We ran r2SCAN meta-GGA on Sr5CaAg4In2 [C2/m] and found that its cell volume per atom is 30.0 Å^3/atom. When MgBiO₃ [R3̄] (biaxial ε∥ = -1%, (101̄0) plane) is calculated with r2SCAN+D4, the cell volume per atom is 13.2 Å^3/atom. When GaAl5SbAs5 [P3m1] (-4.5% biaxial strain in the (0001) plane, other dimensions held) is calculated with WC (remark: doubtful: the gap is so narrow that the bands may be crossed or inverted), the calculated E_gap is 0.06 eV. When MoZn₃Ga₃ [R3̄m] is calculated with WC, the calculated E_gap is 0.00 eV.